Task: estimate the r²SCAN+rVV10 result for WMoTeS3 [P3m1].
Answer: distance between the nearest molybdenum and sulfur atoms 2.42 angstrom, distance between the nearest tungsten and sulfur atoms 2.43 angstrom and distance between the nearest molybdenum and tellurium atoms 2.68 angstrom